Computed values

[HISS] near-interface Si dangling bond backed by three C, Al2O3 on 4H-SiC(0001), 0.8 Å into the 4H-SiC from interface 1, the Si face, (0001), of 4H-SiC against Al2O3, total charge 0, reaction: Si• + HCl → Si-Cl + H (remark: one path at one site in one model; a doubtful saddle; no saddle lies above both ends; not checked against measurements): E_TS relative to neutral DB + HCl(g) = 1.10 eV